DFT results

Na3Cl2I (P-3m1), Te substituting for I, 1 in 4
functional: PBE+D3
remark: doubtful: the moment doesn't fit the electron count, so bands are partly filled on this k-mesh
total magnetic moment per cell: 0.778 μB
highest spin moment of any atom: 0.637 μB

YScSi2O7 (C2), neutral Si vacancy, 33-atom cell
functional: LDA
remark: doubtful
total magnetic moment per cell: 1.999 μB
highest spin moment of any atom: 0.803 μB

BiSbTe3, Si substituting for Bi in a sheet, 12.5% Si
functional: PBEsol+D3(BJ)
remark: doubtful
total magnetic moment per cell: 0.428 μB
highest spin moment of any atom: 0.052 μB

trigonal In8Te2Se3S3 (P3m1, No. 156), Pb incorporated on the In sublattice (Pb_In) (site 6 of 8), dopant: Pb, 12.5%
functional: PBE+D3(BJ)
remark: doubtful: the moment doesn't fit the electron count, so bands are partly filled on this k-mesh
total magnetic moment per cell: 0.714 μB
highest spin moment of any atom: 0.166 μB

AlAs, Ge incorporated on the As sublattice (Ge_As), 1/27 substitution
functional: GGA-PBE
remark: doubtful
total magnetic moment per cell: 0.241 μB
highest spin moment of any atom: 0.020 μB

rhombohedral BiFeO3 (R3c, No. 161), neutral vacancy on the Bi sublattice (V_Bi), calculated in a cell of 30 atoms
functional: r²SCAN
total magnetic moment per cell: 1 μB
highest spin moment of any atom: 3.956 μB

trigonal Ga4Se3S (P3m1, No. 156), Si incorporated on the Ga sublattice (Si_Ga) (site 3 of 4), dopant: Si, 25%
functional: r²SCAN
remark: doubtful
total magnetic moment per cell: 0.109 μB
highest spin moment of any atom: 0.019 μB

ferroelectric LiTaO3, N incorporated on the O sublattice (N_O), dopant: N, 16.7%
functional: r²SCAN
total magnetic moment per cell: 1 μB
highest spin moment of any atom: 0.291 μB

rhombohedral ScInO3 (R32, No. 155), Hg incorporated on the In sublattice (Hg_In), 1/8 substitution
functional: GGA-PBE
total magnetic moment per cell: 1 μB
highest spin moment of any atom: 0.128 μB

MoCrS4 (P-6m2), As substituting for S (next to 3 Cr), 25% As
functional: vdW-DF-cx
remark: doubtful: the moment doesn't fit the electron count, so bands are partly filled on this k-mesh
total magnetic moment per cell: 0.880 μB
highest spin moment of any atom: 0.837 μB

trigonal InAl5N6 (P3m1, No. 156), Ge incorporated on the Al sublattice (Ge_Al) (site 1 of 5), dopant: Ge, 20%
functional: PBEsol+D3(BJ)
remark: doubtful
total magnetic moment per cell: 0.086 μB
highest spin moment of any atom: 0.009 μB

rhombohedral Sc2InAlO6 (R3, No. 146), Sn incorporated on the In sublattice (Sn_In), 1/4 substitution
functional: GGA-PBE
total magnetic moment per cell: 0.931 μB
highest spin moment of any atom: 0.309 μB

trigonal InGaP2 (P3m1, No. 156), neutral vacancy on the In sublattice (V_In), calculated in a cell of 36 atoms
functional: r2SCAN+D4
remark: doubtful
total magnetic moment per cell: 0.250 μB
highest spin moment of any atom: 0.068 μB

hexagonal La2O3 (P-3m1), Ce substituting for La, 1 in 12
functional: GGA-PBE
total magnetic moment per cell: 0.999 μB
highest spin moment of any atom: 0.867 μB

trigonal InGaSb2 (P3m1, No. 156), neutral Sb antisite on the In site (Sb_In), calculated in a cell of 36 atoms
functional: GGA-PBEsol
remark: doubtful
total magnetic moment per cell: 0.239 μB
highest spin moment of any atom: 0.029 μB

monoclinic ThTi2O6 (C2/c, No. 15), Mn incorporated on the Ti sublattice (Mn_Ti), 1/8 substitution
functional: r²SCAN
total magnetic moment per cell: 3 μB
highest spin moment of any atom: 2.470 μB